DFT results

| formula | system | method | mean d_N-Mo to the surface prior to the kick [Å] | initial Bader charge of the N recoil atom [e] | average Bader charge on the bonded Mo neighbours prior to recoil [e] |
|---|---|---|---|---|---|
| pristine Mo(110) after an uptake of 3.6 N atoms nm⁻² | recoil ejection of N from the surface, PKA: outermost N with 3 N–Mo bonds to the surface, direction: outward normal, cell: 0.84 nm², temperature: 0 K | r2SCAN | 2.03 | -1.15 | 0.30 |